According to scalar-relativistic MP2, a two-atom system of uncharged Ag and Pb in free space (lowest electronic state found, relative to the separate atoms) (remark: not checked against measurements; lacks spin-orbit coupling, which matters here) has an interaction potential at an internuclear distance of 1.2 Å of 140.1 eV, an interaction potential at an internuclear distance of 1.3 Å of 90.41 eV, an interaction potential at an internuclear distance of 1.4 Å of 57.97 eV, an interaction potential at an internuclear distance of 1.5 Å of 36.97 eV, an interaction potential at an internuclear distance of 1.6 Å of 23.37 eV and an interaction potential at an internuclear distance of 1.8 Å of 8.454 eV.
According to LAK, O_i defect in a TaN(001)/a-Al₂O₃/TaN(001) capacitor stack with an added O areal density of 4.8 nm⁻² (8.8 Å from the electrode's outer plane at interface 2, in the amorphous Al2O3, 8.0×10¹³ per cm²) (remark: one site in one model) has a charge state of the defect when the electrode sets the Fermi level of -2 e, an electrons donated by the defect to the electrode (Bader) of -0.80 and an oxygen Bader charge of -1.74 e.
At the r2SCAN+rVV10 level, the reaction Ru(EtCp)2 → C14H17Ru* + H* (by C-H scission; Ru(EtCp)2 = bis(ethylcyclopentadienyl)ruthenium) at a full inhibitor layer of acetylacetone (enol) (bound by Hacac → C5H7O2* + ½ H2; 2.7 per nm²), less one molecule per cell, on pristine Co(0001) (1.47 nm² cell) (remark: an unconfirmed saddle; the inhibitors move aside, over an unknown barrier) shows a QTAIM charge of the reacting Co atom at the transition state of 0.00 e, a QTAIM charge of the reacting C atom at the transition state of -0.31 e and a QTAIM charge of the reacting H atom at the transition state of -0.03 e.
According to r2SCAN ΔSCF on r2SCAN+rVV10 geometries, an O atom (bonded to H and O, and to Hf of the surface; donating an H bond to O) of intact adsorbed H2O2 on hydroxylated monoclinic HfO2(-111), with 2.3 terminal OH and 2.3 bridging OH per nm² (coverage 0.76 per nm²) (remark: its lab check passed, but had no case like this) has an initial-state component of the O 1s binding energy shift with respect to the substrate line of 2.25 eV.
According to DFT (r2SCAN), N occupying the oxygen site in amorphous 4:2:3 In-Ga-Zn oxide (at an O site originally bonded to In at 2.05 Å, In at 2.10 Å, In at 2.11 Å, Fermi level at the conduction band minimum, against ½N2 and ½O2) (remark: a learned potential made the glass; not checked against measurements, and a related check on crystals missed; a single hole may be bound too weakly; one site in one model) has an E^f (q = 0) of 4.46 eV.
According to ωB97M-V//ωB97X-D3(BJ), gaseous SnI4 (name: tin tetraiodide) (remark: not checked against measurements) has an ionization energy without geometry relaxation of 9.67 eV, an ionization energy (adiabatic) of 9.18 eV and an adiabatic electron affinity E_ea of 2.73 eV.
At the DFT (PBEsol) level, Pca21-phase ZrO₂ with germanium on 3.12% of its cation sites and charge-uncompensated vacancies on 1.56% of its O sites (stress-free, one quasi-random Zr31GeO63 cell) (remark: not checked against measurements) shows a B_VRH of 192 GPa and a Hill average of the shear modulus, μ_H of 97 GPa.
At the ωB97M-V//ωB97X-D3(BJ) level, the gas-phase dissociative electron attachment e⁻ + InCl2(dmp) → InCl2 + dmp⁻ (dmp: 3-dimethylaminopropyl) (remark: not checked against measurements) shows a 0 K thermochemical threshold energy of 3.55 eV.
According to LAK + Boltzmann transport with a constant relaxation time, ZrSi2-type HfGe₂ (r2SCAN structure, axes c < a < b) (remark: the same calculation in r2SCAN missed its lab check on Hall coefficients for a constant mean free path; so anisotropic that a polycrystal's value can lie far from the mean) has a normal Hall coefficient at 295 K (low field along a, negative for n-type conduction) of -23.2 ×10⁻¹⁰ m³/C, a low-field Hall coefficient R_0 for H ∥ b at T = 295 K of -4.46 ×10⁻¹⁰ m³/C, a weak-field ordinary Hall constant at 295 K for a c-axis field (positive if hole-like) of -27.0 ×10⁻¹⁰ m³/C and an ordinary Hall coefficient R_0 in the weak-field limit at 295 K, averaged over directions (negative for electron-like carriers) of -18.2 ×10⁻¹⁰ m³/C.
According to r2SCAN+rVV10, Be-doped anatase TiO₂ with 1 Be on the Ti sublattice and 2 H at interstitial sites per 8 f.u. (lowest arrangement found, stress-free, space group P1) (remark: not checked against measurements) has a shortest lattice parameter of 3.659 Å, a length of the intermediate cell axis of 3.825 Å, a max(a, b, c) of 9.622 Å, a V per formula unit of 33.65 Å^3 and a largest deviation of an atom from its ideal position of 0.70 Å.
At the LAK on r2SCAN geometries level, an In atom (bonded to 5 O; 3.10 Å from the defect) at interstitial H (charge -1; as H on metal; nearest metals Ga at 1.6 Å, In at 2.9 Å, Zn at 2.9 Å, In at 3.1 Å and Zn at 3.1 Å) in a-InGaZnO₄ at a low density of 4.75 g/cm³ (remark: such values missed their lab check, which had only other elements; a learned potential made the glass; the structure isn't a minimum in HSE06; usually not the lowest form at this charge; includes a lasting rearrangement of the glass) shows a QCC C_Q for In-115 of 200 MHz.
According to rev-vdW-DF2//r2SCAN+rVV10, a neutral Sb atom on As's site in clean GaAs(001)-c(4×4)α (1.28 nm² cell) (remark: r2SCAN+rVV10 missed its lab check) has a segregation energy from the eighth atomic layer to the sixth atomic layer (negative if favourable) of 0.00 eV.
According to CCSD(T)//PBE0-D3(BJ), the gas-phase reaction PtMe2(cod) + SiH4 → PtHMe(cod) + SiH3Me (cod: 1,5-cyclooctadiene) (remark: not checked against measurements) has a reaction enthalpy at 298 K of -28.7 kJ mol⁻¹.
At the ωB97M-V//ωB97X-D3(BJ) level, the gas-phase dissociation SnF(dmamp)⁺ → SnF + dmamp⁺ (rearranged) (dmamp: 1-dimethylamino-2-methyl-2-propoxo) (remark: not checked against measurements) shows a dissociation energy at 0 K of 0.68 eV.
According to PBEsol on r2SCAN+rVV10 geometries, a w-Al₀.₆₇Sc₀.₃₃N(0001) capacitor (Mo(110) electrodes, shorted, V = 0) (8 cation planes thick, ordered alloy with zigzag chains of the rarer cation, bcc Mo strained to fit the film, abrupt single-domain model, with 2/3 N added for each outermost cation at its top interface) (remark: not checked against measurements; an electrode reconstructed; such voltages were far off in lab checks, mostly with the wrong sign) has a V_built-in (top-electrode minus bottom-electrode electron barrier, zero electric displacement) of 0.45 V.
According to r2SCAN+rVV10, the clean TiN(100) surface with an adsorbed In_6 cluster (lowest flat-lying form) has a d_min(In-In) in the cluster of 3.05 Å, a shortest distance to a surface N atom of 2.36 Å, a sum of the Bader charges of the cluster atoms of 0.27 e, a total Hirshfeld spin moment of the cluster of 0.0 μ_B and a metal–support adhesion energy of the whole cluster, with the free cluster held in its adsorbed shape (positive if bound) of 7.21 eV.
At the rev-vdW-DF2 level, an adlayer of BH on Mo(110) (1.12 nm² cell) (remark: at best metastable in rev-vdW-DF2) shows a φ (coverage 23.2 nm⁻²) of 4.62 eV and a Δq_Bader per adsorbate (mean, negative for electron gain) at 23.2 nm⁻² of -0.24 e.
At the PBEsol + non-self-consistent spin-orbit coupling on rescaled r2SCAN geometries level, an isolated [100] nanowire with a diameter of 0.65 nm, made of Nb [Im3̄m, no. 229] (6 atoms per repeat) (remark: functionals differ widely on its moments; its moments gain little, and may vanish with more k-points) shows a N(E_F) of 0.727 states/(eV atom).
At the DFT (r2SCAN) level, an In atom (bonded to 4 O and 1 H; to 4 O without the defect; 1.92 Å from the defect) at interstitial H (charge -1; as H on metal; nearest metals In at 1.9 Å, In at 1.9 Å, Zn at 2.8 Å, Zn at 2.9 Å and In at 3.1 Å) in a-InZnO (In:Zn = 5:1) (remark: not checked against measurements; a learned potential made the glass; usually not the lowest form at this charge; includes a lasting rearrangement of the glass; without the cell's charged background, about 0.2 eV higher per unit of positive charge; with the core hole its sign may differ) shows an In 1s BE shift (initial state only) vs. mean In BE of the defect-free film of 0.07 eV and a ΔE_B(In 1s, initial state) with respect to the same site in the defect-free cell of -0.08 eV.
According to RPBE//rev-vdW-DF2, ScCl [R3̄m, no. 166] (remark: not checked against measurements; open d shells are described poorly without a U) has an enthalpy of formation at 298 K from solid Sc and Cl₂ gas at 1 bar (harmonic approximation) of -1.358 eV per atom.
According to r2SCAN+rVV10 on rescaled rev-vdW-DF2 geometries, atomic N on the Si-terminated MnP-type RhSi(011) surface (axes b < a < c, 1.3 N atoms/nm², most stable site) (remark: the same calculation in rev-vdW-DF2 missed its lab check on pure metals) has an energy change on dissociating gaseous NH₃ into one N adatom and 3/2 H₂(g) (negative if energy is released) of 1.63 eV.
At the PBE0-D3(BJ)/SMD//B3LYP-D4 level, Ti–O bond cleavage in Ti(OH)₃-OTi(OH)₃ (a cluster model of TiO₂) by HBr in aqueous solution (3 further explicit waters, etchant at 1 mol/L, its parts already together, a path on which the metal first binds the new group) (remark: this method missed its lab check; includes the metal's uptake of water; the metal may hold too few waters; forms with a further bridge, which can be much lower, were left out) shows a Gibbs energy change ΔG for forming the prereaction complex from the separated reactants at 25 °C of -21.1 kJ mol⁻¹, a G_rel of the Ti–Br bond-forming, H-transfer transition state TS1 (25 °C, zero at separated reactants) of 30.4 kJ mol⁻¹, a Gibbs free energy of the intermediate (bond intact, new non-water ligand on the metal) relative to the separated reactants at 25 °C of 21.0 kJ mol⁻¹, a ΔG‡(TS2) with respect to the separated reactants for Ti–O bond scission at 25 °C of 36.1 kJ mol⁻¹ and a ΔG(separated reactants → product complex) at 25 °C of 26.8 kJ mol⁻¹.
According to r2SCAN on HSE06 geometries, interstitial gold in c-Si (charge 0, spin 1/2, about Td symmetry, nucleus: Si with 4 Si at 2.34 to 2.44 Å and 1 Au at 2.49 Å, 2.49 Å from the atom with the most spin, mean of 4 alike) (remark: this charge is never the stable one; probably depends on the cell's size) has a net spin within the atom's Voronoi cell of 0.022 electrons.
According to hybrid DFT (HSE06), As on O's site in beta-Ga2O3 [C2/m] (on the O site with 3 Ga neighbours at a mean 1.91 Å, net spin 0 μB at charge +1 and 1 μB at charge 0, in a metastable form at charge +1) (remark: a lower electronic state was found; one charge is never the lowest (negative U); one vibration describes it poorly; the host also self-traps holes; such barriers missed their lab check, and real ones can be far lower) has a classical thermal barrier for hole capture from the 1D configuration-coordinate model, starting charge state 0 of 0.92 eV.